Simulation summary

According to HSE06, Ga2O3 (Pbcn) (+2% uniaxial strain along [001], other dimensions held) has a softest optical mode frequency at q = 0 (negative if unstable) of 132.3 cm⁻¹.

According to r2SCAN, YAuZnAl2 (I4mm) has an average DOS within approximately ±0.2 eV of the Fermi level of 0.347 states/eV per atom.

At the LDA level, YLu5WO12 (P1) shows a calculated band gap of 2.74 eV.

At the PET-MAD-S 1.6 (machine-learned potential) level, MgCd2WN4 (I-42m) (remark: without LO-TO splitting) shows a highest phonon wavenumber at q = 0 (without LO–TO splitting) of 846 cm⁻¹.

According to MACE-MPA-0 (machine-learned potential), HfAu2Zn (P4/mmm) has a softest optical mode frequency at q = 0 (negative if unstable) of 62.86 cm⁻¹.

According to PBEsol+D3(BJ)-ATM, GaAlBP3 (Imm2) (remark: doubtful) has an average high-frequency dielectric constant of 10.34 and a mean long-wavelength refractive index of 3.215.

At the r2SCAN level, SrAlSiO4F (C2/c) shows an avg. distance from Sr to its 7 NNs of 2.502 Å.

According to PBEsol, YCo2Ag (P4/mmm) has an average volume per atom of 15.3 A^3/atom.

According to PBEsol, Hf4C2SbTe (P-6m2) has a resistivity ρ at 300 K of 25.2 μΩ·cm.

At the r2SCAN+SOC level, Rb4LiI5 (R-3m) (remark: doubtful: it includes the strain energy of another functional's geometry) shows an enthalpy of formation of -1.73 eV/atom.

According to PBEsol, Rb3LaBr6 (C2/m) (on the lattice of Rb3LaCl6) has a calculated band gap of 4.45 eV.

At the HSE06 level, SnZrGe2O7 (C2) (remark: without LO-TO splitting) shows a highest phonon wavenumber at q = 0 (without LO–TO splitting) of 901 cm⁻¹.

At the TM level, Ti2AgB2 (Cmmm) shows an average DOS within approximately ±0.2 eV of the Fermi level of 0.497 states/eV per atom.

At the revM06 level, CdPbSeTe (P3m1) shows a calculated direct band gap of 3.134 eV.

At the HSE06 level, Al4BAs3P2 (R3m) shows an electron effective mass of 0.16 m_0.

At the HSE06 level, Cs2LiInCl6 (P-3m1) (+1.5% uniaxial strain along [1-100]) shows a calculated direct band gap of 5.090 eV, a strain energy per atom of 0.401 meV per atom and a uniaxial stress (tension positive) of 0.277 GPa.

According to HSE06, Pb2Sb2O7 (C2/m) has a softest optical mode frequency at q = 0 (negative if unstable) of 48.64 cm⁻¹.

According to r2SCAN, ZnSnP2 (P-4m2) (+2% biaxial strain in the (001) plane) has an average volume per atom of 23.0 A^3/atom.

At the BEEF-vdW level, InGaBi2S2 (Cm) shows a ΔH_mix relative to InBiS (C2/m) and GaBiS (C2/m) of 4.703 meV per atom.

According to r2SCAN+SOC, SrLaAg2As2 (P-3m1) has an average volume per atom of 24.5 A^3/atom.

At the r2SCAN+D3(BJ) level, TaPt (P4/nmm) (-1.5% biaxial strain in the (100) plane) shows an average DOS within approximately ±0.2 eV of the Fermi level of 0.434 states/eV per atom, a ⟨vF⟩ of 5.943 10⁵ m/s, a strain energy per atom of 6.192 meV per atom and an avg. in-plane stress (+ = tension) of -3.872 GPa.

According to PBEsol, KGaAsH (P3m1) has a Hill-averaged shear modulus GH of 22.87 GPa, a Young's modulus E in the Hill approximation of 56.07 GPa, a C11 of 93.66 GPa, a C12 of 26.32 GPa and a C13 of 17.00 GPa.

According to BEEF-vdW, Cd2HfSnO6 (R3) has a calculated band gap of 1.86 eV.

According to PET-OMat-S (machine-learned potential), LuAlSn (P-6m2) has an enthalpy of formation of -0.36 eV/atom.